Calculated properties

orthorhombic Co<sub>2</sub>P (Pnma); rev-vdW-DF2 (remark: a lower electronic state may exist); phonon cutoff frequency ν<sub>max</sub>, excluding LO–TO splitting 452 1/cm; zero-point vibrational energy 0.047 eV atom⁻¹; molar vibrational entropy at 298 K (per mole of formula units) 73.5 J/(mol K)
threefold-coordinated Si atom bonded to two Ge and one Si close to the interface between a HfO<sub>2</sub>/SiO<sub>2</sub> bilayer and Si<sub>0.75</sub>Ge<sub>0.25</sub>(001) epitaxially strained to Si, 0.6 Å inside Si<sub>0.75</sub>Ge<sub>0.25</sub> from its lower (001) interface with SiO<sub>2</sub> (interface 4); r2SCAN (remark: one site in one model; the same calculation in HSE06 failed its lab check on Si and SiC); E(0/-1) − E<sub>V</sub>, with E<sub>V</sub> of Si<sub>0.75</sub>Ge<sub>0.25</sub> 0.28 eV
free-standing Hf<sub>0.5</sub>Zr<sub>0.5</sub>O<sub>2</sub> slab (parent phase: polar orthorhombic Pca21, orientation: (001), cation layers: 6), c is the polar axis, cation planes alternate between Hf and Zr, per 1×2 cell of 53 Å²: 1 × F⁻ addition on the positive surface, 1 × O-to-F exchange on the negative surface; r2SCAN+rVV10 (remark: not checked against measurements); polar displacement at the film center normalized to the bulk value (along the bulk polar direction) 65 %; in-plane polar displacement of cations relative to anions at the film centre (magnitude) 0.038 angstrom; cation off-centering with respect to the anion sublattice in the middle of the film, toward the positive face 0.188 angstrom
gaseous SiMe3(StBu), name: (tert-butanethiolato)trimethylsilane; ωB97M-V//ωB97X-D3(BJ); energy change of the cation on relaxation from the neutral geometry -0.29 eV
monoclinic HfO<sub>2</sub>, Ti<sub>Hf</sub>–H<sub>i</sub> pair, most favourable atomic arrangement for each defect charge; r2SCAN (remark: not checked against measurements); donor level (1+/0) above E<sub>v</sub> 2.90 eV; pressure coefficient of the (+1/0) charge transition level with respect to the valence band edge 6 meV/GPa; d(E<sub>C</sub> − E<sub>T</sub>)/dp, +1/0 level -1 meV/GPa
LaCl<sub>3</sub> in its bulk form (P63/m), etch reaction LaCl3(s) + 2 pyridine(g) → LaCl3(py)2(g) (py = pyridine); rev-vdW-DF2//r2SCAN+rVV10 (remark: only r2SCAN+rVV10 has a lab check's verdict); net reaction energy per atom removed 0.83 eV
c-Si, point defect Pt<sub>Si</sub>, net magnetization 1 μB (q = +1), 0 μB (q = 0); HISS (remark: the spin is unsure); mass-weighted lattice relaxation ΔQ between the +1 and 0 charge states 2.30 amu^½ Å; maximum ionic displacement between the +1 and 0 charge states 0.14 angstrom
neutral Hf atom interacting with a neutral Ir atom in vacuum, lowest-energy state found, zero impact parameter, as a function of c.m. collision energy; scalar-relativistic r2SCAN (remark: not checked against measurements); classical turning point at 300 eV 0.980 angstrom; classical turning point at 1000 eV 0.759 angstrom; classical turning point at 3000 eV 0.578 angstrom